Computed values

At the DFT-PBEsol level, CrC [Fm-3m] (-1% biaxial strain in the (001) plane) (remark: without LO-TO splitting) shows a top zone-centre optical mode of 519 cm-1. At the SevenNet-l3i5 (machine-learned potential) level, Co7Ni2Pd [P3m1] (remark: without LO-TO splitting) shows a top zone-centre optical mode of 320 cm-1. According to DFT-PBEsol, CoNi4Pd [C2/m] (remark: without LO-TO splitting) has a top zone-centre optical mode of 293 cm-1. At the r2SCAN+D3(BJ) level, C5H8F4N2O [C2/c] (external pressure of 1 GPa) (remark: without LO-TO splitting) shows a top zone-centre optical mode of 3131 cm-1. At the CHGNet 0.3.0 (machine-learned potential) level, CoNb2O6 [P42/mnm] (remark: without LO-TO splitting) shows a top zone-centre optical mode of 790 cm-1. At the PET-MAD-S 1.6+D3(BJ) (machine-learned potential) level, C2Cl4N3P [Cmcm] (remark: without LO-TO splitting) shows a top zone-centre optical mode of 1515 cm-1. According to EAM (force field), CoCu [Pmma] (remark: without LO-TO splitting) has a top zone-centre optical mode of 297 cm-1. At the DFT-PBEsol level, Al2BaO8Sn2 [P-3] (remark: without LO-TO splitting) shows a top zone-centre optical mode of 984 cm-1. At the SevenNet-0 (machine-learned potential) level, Mo6Nb3TaW2 [Immm] (remark: without LO-TO splitting) shows a top zone-centre optical mode of 218 cm-1. According to MACE-MPA-0 (machine-learned potential), C2La3Sn [I4/mmm] (remark: without LO-TO splitting) has a top zone-centre optical mode of 418 cm-1. At the PET-OMAD-S (machine-learned potential) level, Al3GaTe8Zn2 [C2] (remark: without LO-TO splitting) shows a top zone-centre optical mode of 329 cm-1. According to DFT (LDA), FeZn4Zr5 [P4/mmm] (remark: without LO-TO splitting) has a top zone-centre optical mode of 233 cm-1. At the SevenNet-0 (machine-learned potential) level, Pb2ZnTe3 [Immm] (remark: without LO-TO splitting) shows a top zone-centre optical mode of 113 cm-1. At the rVV10 level, C2H6N10S2 [P-1] (remark: without LO-TO splitting) shows a top zone-centre optical mode of 2910 cm-1. According to PET-OMat-S (machine-learned potential), Fe5Si [P-3m1] (remark: without LO-TO splitting) has a top zone-centre optical mode of 337 cm-1. At the PET-OMat-S (machine-learned potential) level, Co4Nb2NiW [Pmmm] (remark: without LO-TO splitting) shows a top zone-centre optical mode of 243 cm-1. According to DFT-r2SCAN, CdHgS4Tl4 [P2/m] (remark: without LO-TO splitting) has a top zone-centre optical mode of 369 cm-1. At the MACE-MPA-0 (machine-learned potential) level, FePd6Ir [P4/mmm] (remark: without LO-TO splitting) shows a top zone-centre optical mode of 208 cm-1. At the SG4 level, BaSrSc4O8 [P-31m] (remark: without LO-TO splitting) shows a top zone-centre optical mode of 801 cm-1. At the MACE-MPA-0 (machine-learned potential) level, Al5Co2Ni [R-3m] (remark: without LO-TO splitting) shows a top zone-centre optical mode of 338 cm-1. According to PET-MAD-S 1.6 (machine-learned potential), CdMgSn2Te4 [P2/m] (remark: without LO-TO splitting) has a top zone-centre optical mode of 178 cm-1. At the MACE-MPA-0 (machine-learned potential) level, BiCa4N2SbZn2 [P4/mmm] (remark: without LO-TO splitting) shows a top zone-centre optical mode of 508 cm-1. According to PET-OMat-S+D3(BJ) (machine-learned potential), BeCd5S5Se [Cm] (remark: without LO-TO splitting) has a top zone-centre optical mode of 519 cm-1. According to SevenNet-0 (machine-learned potential), Ce2Cl5S2 [Cmmm] (remark: without LO-TO splitting) has a top zone-centre optical mode of 268 cm-1. At the PET-OMAD-S (machine-learned potential) level, hcp Cd [P63/mmc] (external pressure of 4.5 GPa) (remark: without LO-TO splitting) shows a top zone-centre optical mode of 137 cm-1. At the DFT-HSE06 level, MgTi2C [R3m] (remark: without LO-TO splitting) shows a top zone-centre optical mode of 653 cm-1. At the DFT-HSE06 level, Ba3Co [Cmmm] (remark: without LO-TO splitting) shows a top zone-centre optical mode of 103 cm-1. At the MACE-MPA-0 (machine-learned potential) level, ScTi2As [Cmcm] (remark: without LO-TO splitting) shows a top zone-centre optical mode of 210 cm-1. According to DFT-r2SCAN, a sheet of Ge2SeTe (remark: doubtful: it relaxed to a cell whose proportions differ from the given one's by over 8%; without LO-TO splitting) has a top zone-centre optical mode of 227 cm-1. At the DFT-PBEsol level, AlMn5 [Cmmm] (remark: without LO-TO splitting) shows a top zone-centre optical mode of 390 cm-1. At the SevenNet-0 (machine-learned potential) level, Ag2CoGeSe4 [Pmn21] (remark: not the ground state; without LO-TO splitting) shows a top zone-centre optical mode of 219 cm-1. According to PET-OMat-S (machine-learned potential), IrNi4Ag3 [P3m1] (remark: without LO-TO splitting) has a top zone-centre optical mode of 272 cm-1.